First-principles data

At the DFT-LDA level, PdAu<sub>2</sub>Zn<sub>6</sub>(100) surface in C2/m, #12 (4.2 Å thick layer) (remark: doubtful: it includes the strain energy of another functional's geometry) shows a surface energy of 1.8 J/m².

According to BEEF-vdW, the (100) surface of Ta2NbGa2 in P4/mbm (3.4 Å film) (remark: doubtful: it includes the strain energy of another functional's geometry) has a surface energy of 2.5 J/m².

At the PET-OMAD-S (machine-learned potential) level, Ta<sub>4</sub>Ru(110) surface in I4/m, #87 (15.3 Å thick layer) shows a surface energy of 3.1 J/m².

At the PET-OMAD-S (machine-learned potential) level, YSc<sub>4</sub>(110) surface in I4/mmm, #139 (4.7 Å thick layer) shows a surface energy of 0.9 J/m².

According to EAM (force field), the (100) surface of Ni3CuAl2 in Cmmm (6.9 Å film) has a surface energy of 1.4 J/m².

According to r²SCAN, the (001) surface of rutile TiO2 in P42/mnm (5.9 Å film) has a surface energy of 1.3 J/m². In experiments on TiO2 (rutile, P42/mnm), the mean surface energy is 2.2 J/m² (anhydrous surface).

At the optB88-vdW level, GeS<sub>2</sub>(010) surface in Fdd2, #43 (20.7 Å thick layer) (remark: doubtful: it includes the strain energy of another functional's geometry) shows a surface energy of 0.3 J/m².

At the PET-OMat-S+D3(BJ) (machine-learned potential) level, zincblende InP(110) surface in F-43m, #216 (18.7 Å thick layer) shows a surface energy of 0.8 J/m². When it is measured, the surface energy is 0.86 J/m² ((110) face, fracture surface energy).

At the r²SCAN+SOC level, ullmannite-type IrBiTe(001) surface (6.5 Å thick layer) (remark: doubtful: it includes the strain energy of another functional's geometry) shows a surface energy of 0.8 J/m².

According to rev-vdW-DF2, TaNb<sub>2</sub>(001) surface in I4/mmm, #139 (14.8 Å thick layer) (remark: doubtful: it includes the strain energy of another functional's geometry) has a surface energy of 2.6 J/m².

At the optB88-vdW level, the (110) surface of CaY4Rh5 in P4/mmm (9.6 Å film) (remark: doubtful: it includes the strain energy of another functional's geometry) shows a surface energy of 1.5 J/m².

According to SevenNet-0 (machine-learned potential), Y<sub>5</sub>CS<sub>5</sub>(100) surface in C2/m, #12 (5.7 Å thick layer) has a surface energy of 1.2 J/m².